Computed values

PET-MAD-S 1.6 (machine-learned potential) gives orthorhombic ScAlGe (Cmcm) a formation enthalpy of -0.64 eV per atom.